Simulation summary

At the DFT-LDA level, Gd,Ge-codoped polar orthorhombic (Pca2_1) HfO₂ with Gd on 12.5% and Ge on 6.25% of the cation sites and compensating vacancies on 3.12% of the O sites (stress-free, Hf₂₆Gd₄Ge₂O₆₂ SQS supercell, one configuration) (remark: not checked against measurements; 4f levels left out) shows a calculated energy band gap (counting any defect levels) of 3.4 eV.
At the r²SCAN+rVV10 level, the reaction Si-O + HCl → Si-Cl + H-O of one molecule with one Si-O bond in OSG (SiCOH) with two methyl groups per three Si atoms (modeled as Si₂₇C₁₈O₄₅H₅₄) (a single typical 1.62 Å bond between the attacked Si (bound to 4 O) and the leaving O (bound to 2 Si, bond angle 139°)) (remark: the glass is a bond-switching model; rough, as the saddle's unstable mode wasn't resolved) shows a ZPE correction to the TS energy (relative to the gas-phase molecule and the empty glass) of 0.10 eV.
At the ωB97X-D3(BJ) level, gaseous RhH(Me-amd)Cl(CO) (Me-amd: N,N'-dimethylacetamidinate) shows a total dipole moment of 6.61 D.
At the ωB97X-D3(BJ) level, the metathesis reaction RuOF₄ + Si₂H₆ → RuH(O)F₃ + SiH₃SiH₂F in the gas phase shows a length of the new silicon–fluorine bond in the second reaction product of 1.61 Å, a Mayer bond order between the newly bonded Si and F atoms in the second product of 1.06 and a partial atomic charge (Hirshfeld) of the reaction-center Si in product 2 of 0.33 e.
According to transition-state theory on r²SCAN+rVV10, the reaction O-H* + RuCpEt(CO)2 → O-RuEt(CO)2* + CpH (RuCpEt(CO)2 = dicarbonyl(cyclopentadienyl)(ethyl)ruthenium) on amorphous HfO₂ film surface with an areal OH density of 6.7/nm² (at a gas pressure of 10 Pa, in a 1.19 nm² simulation cell) (remark: this method missed its lab check on sticking probabilities; a higher saddle may lie on the way; one patch of a glass that a learned potential made) has a k_B T² d ln k/dT for the reaction from the adsorbed state at 250 °C of 1.24 eV, a log10 of the forward prefactor in s⁻¹ at 250 °C, with the adsorbed state as the initial state of 12.4, a log10 of the rate constant from the adsorbed state in s⁻¹ at 250 °C of 0.4, a log10 of the rate constant of the reverse reaction in s⁻¹ at 250 °C of 7.8 and a base-10 logarithm of the reactive sticking coefficient, 250 °C of -8.8.
According to r²SCAN, a Zn atom (bonded to 4 O at 1.91 to 1.99 Å) in InGaZnO₄ (amorphous, quench rate = 270 K/ps) (sample 2, generated by quenching, no defect introduced) (remark: such values missed their lab check; a learned potential made the glass) has an electric quadrupole interaction constant C_Q(⁶⁷Zn) of 24.7 MHz and a quadrupolar asymmetry parameter η_Q of 0.55.
At the scalar-relativistic r²SCAN level, an isolated system of one neutral rubidium atom and one neutral platinum atom (lowest electronic state found, interaction energy divided by the bare nuclear Coulomb repulsion) (remark: not checked against measurements) shows a screening function at r = 0.35 Å of 0.0826, a screening function at r = 0.4 Å of 0.0650, a screening function at r = 0.45 Å of 0.0515, a screening function at r = 0.5 Å of 0.0406, a screening function at r = 0.6 Å of 0.0259 and a screening function at r = 0.7 Å of 0.0175.
At the transition-state theory on rev-vdW-DF2//r²SCAN+rVV10 level, the reaction C5H14NSi* + H2O → SiMe3(NMe2) + OH* at a full inhibitor layer of (dimethylamino)trimethylsilane (bound by SiMe3(NMe2) → SiC5H14N* + ½ H2; 1.9 per nm²) on bare (0001) face of ruthenium (at a gas pressure of 10 Pa, in a 1.57 nm² simulation cell) (remark: r2SCAN+rVV10 missed its lab check on layers' densities and losses; the loss may only thin the layer) shows a log10 of the site-normalised net rate (s⁻¹) at 150 °C, parallel reactions not considered of -4.2, a log10 of the site-normalised net rate (s⁻¹) at 250 °C, parallel reactions not considered of -3.1, a log10 of the site-normalised net rate (s⁻¹) at 350 °C, parallel reactions not considered of -2.3 and a log10 of the site-normalised net rate (s⁻¹) at 450 °C, parallel reactions not considered of -1.7.